crystal; case; functional; remark; Ti–O distance between the reacting atoms in the transition state [angstrom]; Cl–Si distance between the reacting atoms in the transition state [angstrom]; Ti–Cl distance between the reacting atoms in the transition state [angstrom]; O–Si distance between the reacting atoms in the transition state [angstrom]
amorphous Si3N4, surface groups: 4.3 NH2/nm² + 4.3 NH/nm²; "reaction [C5H7O2]* + TiCl4 → Cl* + [C5H7O2]TiCl3 at a full inhibitor layer of acetylacetone (enol) (bound by Hacac + NH2* → C5H7O2* + NH3; 3.4 per nm²), simulation cell cross-section 1.16 nm²"; r2SCAN+rVV10; "one patch of a glass that a learned potential made; the slab has a lower form"; 3.78; 2.86; 2.53; 3.50